{"compound": "Bi2Ta3S6", "space_group": "P63/mcm", "method": "DFT (r2SCAN)", "bulk modulus K [GPa]": 76}
{"compound": "K3GaAl8", "space_group": "I-4m2", "method": "DFT (r2SCAN)", "bulk modulus K [GPa]": 39}
{"compound": "orthorhombic Rh5Si3", "space_group": "No. 55", "method": "DFT (PBEsol)", "bulk modulus K [GPa]": 228}
{"compound": "HgCdGeS4", "space_group": "I-4", "method": "r2SCAN+rVV10", "bulk modulus K [GPa]": 40}